DFT-r2SCAN predicts that CuAlSi2As4 (Pmn2_1) has a modulus of rigidity of 49 GPa and a modulus of elasticity of 122 GPa.